{"formula": "a shorted capacitor of polar (Pca21) Hf0.5Zr0.5O2 (001) between Ti-ended TiN(111) electrodes", "case": "8 cation planes thick, ordered alloy, at -2% biaxial strain, rock-salt TiN strained to fit the film, abrupt single-domain model, polarization counted from cubic fluorite, at the interface that the polarization points toward", "xc": "r²SCAN+rVV10", "remark": "not checked against measurements; the film reconstructed here", "d_int (last cation plane of the film to first plane of the electrode) [angstrom]": 2.61, "rumpling of the electrode's first atomic plane [angstrom]": 0.25, "net Bader charge on the half of the electrode adjacent to the interface [e/nm²]": 5.55, "mean QTAIM charge of the outermost O atoms in the film [e]": -1.40, "largest outward offset of the film's O from its terminal cation layer [angstrom]": 1.46}
{"formula": "bare Cu(111)", "case": "reaction Hf(NMe2)4 → C8H23HfN4* + H* (by C-H scission; Hf(NMe2)4 = tetrakis(dimethylamido)hafnium) at a full inhibitor layer of 3-hexyne (bound by hexyne → C6H9* + ½ H2; 2.7 per nm²), 1.48 nm² cell", "xc": "r²SCAN+rVV10", "remark": "not checked against measurements; an unconfirmed saddle; the inhibitors move aside, over an unknown barrier", "energy of the transition state with respect to the separated reactants [eV]": 0.79, "activation barrier from the adsorbed state [eV]": 1.47}